Calculated properties

YLaP<sub>2</sub> (P4/mmm) was studied in LDA (VWN), where its DOS within ~0.2 eV of E<sub>F</sub> equals 0.099 states/eV per atom.
Ru<sub>2</sub>PdPtSi<sub>4</sub> (Pm) (constrained to the PtPdNi<sub>2</sub>Si<sub>4</sub> lattice) was studied in PBE, where its DOS within ~0.2 eV of E<sub>F</sub> equals 0.605 states/eV per atom.